DFT results

- LaRhPdSi2 (space group I-4m2), (100) facet, d_slab = 8.3 Å: AM05 (remark: doubtful: it includes the strain energy of another functional's geometry) surface formation energy 1.56 J/m2
- RhSb2 (space group P2_1/c), (001) facet, d_slab = 9.0 Å: DFT (r2SCAN) surface formation energy 0.94 J/m2
- Cd2SeTe (space group P4/nmm), (100) facet, d_slab = 4.2 Å: PET-MAD-S 1.6 (machine-learned potential) surface formation energy 0.29 J/m2
- Sr5Ga2 (space group C2/c), (001) surface, 8.1 Å film: DFT (r2SCAN) surface formation energy 0.57 J/m2
- Mg3ZnO4 (space group Imm2), (100) facet, d_slab = 5.2 Å: HISS (remark: doubtful: it includes the strain energy of another functional's geometry) surface formation energy 1.30 J/m2
- GeSi5C2 (space group P3m1), (11-20) facet, d_slab = 8.4 Å: BLYP (remark: doubtful: it includes the strain energy of another functional's geometry) surface formation energy 0.13 J/m2
- ScAlGe (space group P4/nmm), (100) surface, 3.9 Å film: hybrid DFT (HSE06) (remark: doubtful: it includes the strain energy of another functional's geometry) surface formation energy 1.27 J/m2
- AuGa (space group Pnma), (110) facet, d_slab = 7.8 Å: PET-MAD-S 1.6 (machine-learned potential) surface formation energy 0.80 J/m2
- PtPd3Bi8 (space group R-3), (0001) facet, d_slab = 11.7 Å: optB86b-vdW (remark: doubtful: it includes the strain energy of another functional's geometry) surface formation energy 0.89 J/m2
- ZrTi2GeO8 (space group Cmm2), (010) facet, d_slab = 9.9 Å: MACE-MPA-0+D3(BJ) (machine-learned potential) surface formation energy 1.16 J/m2
- La3CSb (space group P63/mmc), (10-10) surface, 18.1 Å film: HISS (remark: doubtful: it includes the strain energy of another functional's geometry) surface formation energy 0.54 J/m2
- MnGaSi (space group I4/mmm), (110) facet, d_slab = 8.3 Å: hybrid DFT (HSE06) (remark: doubtful: it includes the strain energy of another functional's geometry) surface formation energy 0.50 J/m2